With PBE0, we obtain for In2O3 [C2/m, #12] (uniaxially strained by +3% along [100]) a calculated smallest direct gap of 2.977 eV, an energy relative to the unstrained structure of -0.918 meV atom⁻¹ and a uniaxial normal stress (compression negative) of -0.534 GPa. Experimentally, unstrained In2O3 (bixbyite, Ia-3) has a band gap of 2.9 eV.
Calculations on CuHLi [P4/mmm, #123] (lattice parameters set to LiPdH values) with r2SCAN meta-GGA yield an average nearest-neighbor distance ⟨dNN⟩ of 1.963 Å and a ⟨dNN⟩ (Cu site, 4-fold coordination) of 1.963 Å.
Calculations on Al4AsInPSb3 [Cm, #8] with DFT (PBEsol) (remark: doubtful) yield an electron effective mass of 0.32 m_e.
Calculations on YHgO6I [P312] with r2SCAN+D3(BJ) yield an average volume per atom of 13.6 A^3/atom.
Calculations on MoNbTiZn [P4mm, #99] (-3% [001] uniaxial strain, lateral dimensions fixed) with DFT (PBEsol) yield a N(E) within ~0.2 eV of EF of 0.782 states/eV per atom, a ⟨vF⟩ of 3.020 10⁵ m/s, an energy relative to the unstrained structure of 10.72 meV atom⁻¹ and a uniaxial normal stress (compression negative) of -7.855 GPa.
With MS-B86bl, we obtain for FrLiHgS2 [I-4m2] (+1.5% shear strain between [110] and [001]) a calculated smallest direct gap of 1.404 eV.
With r2SCAN meta-GGA, we obtain for CN5NbTi5 [P3m1, #156] an average volume per atom of 9.8 A^3/atom.
Calculations on CsAg2ScP2O8 [P-3m1] with r2SCAN+D3(BJ)-ATM yield a calculated smallest direct gap of 3.132 eV.
Calculations on GeO3Zn [Amm2, #38] (+2.4% [010] uniaxial strain, lateral dimensions fixed) with DFT (PBEsol) (remark: without LO-TO splitting) yield a highest-frequency Γ mode without LO–TO splitting of 782 cm-1.
Calculations on Ba3CaTe4 [P4/mmm] with r2SCAN meta-GGA yield a ΔEf of -2.03 eV atom⁻¹.
Calculations on Heusler MnRh2Sn with PBEsol+DMFT yield a largest screened d-shell local moment in the paramagnetic phase of 3.992 Bohr magnetons and a maximum equal-time d-shell moment of 4.084 Bohr magnetons.
Calculations on HfInTiZn [P4mm, #99] ((001) biaxial strain, ε = +1.2%) with r2SCAN meta-GGA yield a unit-cell edge length a of 3.024 Å, a c lattice constant of 8.067 Å, a density ρ of 9.150 g cm⁻³, an average nearest-neighbor distance ⟨dNN⟩ of 2.849 Å, a distance from titanium to the closest atom in its first coordination shell of 2.759 Å and a distance from titanium to the furthest atom in its first coordination sphere of 3.024 Å.